{"compound": "Cu1 In1 Nb1 Rh1 (110)", "space_group": "#216", "system": "11.1 Å film", "method": "vdW-DF-cx", "E_vac − E_F [eV]": 4.5}
{"compound": "P1 Sb2 Y3 (100)", "space_group": "#139", "system": "8.4 Å film", "method": "r2SCAN+SOC", "E_vac − E_F [eV]": 3.8}